First-principles data

With r²SCAN, we obtain for Al$_6$Cu$_2$NiPt in P3m1 a DOS near E$_F$ (about ±0.4 eV) of 0.185 states/eV per atom. Calculations on neutral Vac$_{\mathrm{La}}$ in Ca$_2$La$_3$Sn$_3$ in P6$_3$/mcm (32 atoms per supercell) with r2SCAN+rVV10 yield a DOS near E$_F$ (about ±0.4 eV) of 0.389 states/eV per atom. With HSE12, we obtain for Cu$_2$LaSb$_2$Sr in P$\bar{3}$m1 a DOS near E$_F$ (about ±0.4 eV) of 0.295 states/eV per atom. With GGA-PBEsol, we obtain for a neutral Si interstitial in Ca2Al3Si4 in P21 (36-atom cell) a DOS near E$_F$ (about ±0.4 eV) of 0.388 states/eV per atom. Calculations on BaCuGa$_3$ in I4mm with DFT-LDA yield a DOS near E$_F$ (about ±0.4 eV) of 0.435 states/eV per atom. With GGA-PBEsol, we obtain for Nb$_{\mathrm{V}}$ (next to 2 Ru and 6 V) in RuV$_8$ in I4/mmm (sublattice concentration 1/24) a DOS near E$_F$ (about ±0.4 eV) of 1.182 states/eV per atom. With GGA-PBEsol, we obtain for Al$_2$GeRh$_2$ in C2/m a DOS near E$_F$ (about ±0.4 eV) of 0.428 states/eV per atom. With HSE, we obtain for NiSn2 in Fm-3m a DOS near E$_F$ (about ±0.4 eV) of 0.377 states/eV per atom.